Computed values

Crystal; Symmetry; Case; Theory; Remark; Result
Sc3P2; Pnma; -; optB88-vdW//rev-vdW-DF2; not checked against measurements; harmonic enthalpy of formation at 298 K (from solid Sc and black phosphorus) -1.365 eV/atom
H-covered Si0.75Ge0.25(001)-2×1, strained to the lattice of Si (−1.0%); -; reaction H* + H* → H2(g) (recombinative desorption) at neighbouring atoms of two dimers in one row (Si-H and Ge-H), 2.36 nm² cell; HSE06-D3(BJ)//r2SCAN+rVV10; "not checked against measurements; one random arrangement of the alloy"; "reaction energy (to the separated products) 2.09 eV; reaction energy (to the adsorbed products, before desorption) 2.01 eV; desorption energy of the gaseous product 0.08 eV"
wurtzite GaN alloyed with Sc at 33.3% of the cation sites; -; (0001) epitaxial film, 0% biaxial strain, alloy modeled by one Ga32Sc16N48 SQS; r2SCAN+rVV10; -; "mean Bader charge of Ga 1.64 e; mean Bader charge of Sc 1.89 e; mean Bader charge of N -1.73 e"
Si(001) surface covered with Si4O5N2; -; Si dangling bond (backed by three Si, a centre of the Pb family) with added S near the interface, located in Si, interface 1 at a distance of 0.9 Å; HSE06; "one site in one model; the passivant also bonds to other atoms; this method missed its lab check"; isotropic Si-29 hyperfine coupling of the atom with the most spin (charge state 0) -102.8 MHz
an O vacancy in amorphous In-Zn oxide (In:Zn = 1:2); -; 156-atom sample no. 5; HSE06 + transition-state theory with r2SCAN prefactors; "a learned potential made the glass; not checked against measurements; the highest saddle's energy is only estimated"; "activation energy of the defect's diffusivity (charge +2, 100 to 400 °C) 1.03 eV; log10 of the diffusivity's Arrhenius prefactor in cm²/s (charge +2, 100 to 400 °C) -1.6"
O(2×2)/Ru(0001) surface with hcp-site O at 1/4 ML coverage; -; "surface Ru atom (bonded to H, O and 9 Ru; 1.1 Å below the adsorbate-free surface's top heavy atom; one of 2 alike) beside the adsorbed product of the step Ru(dmbd)(CO)3 → C9H9O3Ru* + H* (Ru(dmbd)(CO)3 dissociates at a C-H bond of one of the diene's methyls; dmbd = 2,3-dimethylbutadiene), adsorption density 0.99 nm⁻²"; r2SCAN+rVV10; the product may have lower forms; "bond length Ru-H 1.87 Å; bond length Ru-O 2.01 Å; shortest bond length Ru-Ru 2.57 Å; longest bond length Ru-Ru 2.85 Å"
near-interface C dangling bond with three Si neighbours in SiO2 on the polar 4H-SiC surfaces; -; 0.8 Å into the 4H-SiC from interface 2, the C face, (000-1), of 4H-SiC against SiO2, total charge 0, reaction: C-H + H′2 → C-H′ + HH′; HISS + transition-state theory with a kT/h prefactor; "one path at one site in one model; the same calculation in HSE06 missed its lab check"; "log10 of the zero-point-corrected forward rate per second (at 125 °C) -35.2; log10 of the zero-point-corrected forward rate per second (at 400 °C) -15.3; log10 of the zero-point-corrected reverse rate per second (at 125 °C) -35.2; log10 of the zero-point-corrected reverse rate per second (at 400 °C) -15.3"
amorphous InGaZnO4; -; "Zn atom (bonded to 3 O; to 4 O without the defect; 1.96 Å from the defect) at an O vacancy (charge 0; the missing O was bonded to 1 In and 3 Zn; nearest metals In at 1.5 Å, Zn at 2.0 Å, Zn at 2.1 Å, Zn at 2.2 Å and Ga at 3.9 Å)"; HSE06 on r2SCAN geometries; "such values missed their lab check; a learned potential made the glass"; quadrupole coupling C_Q of ⁶⁷Zn 18.2 MHz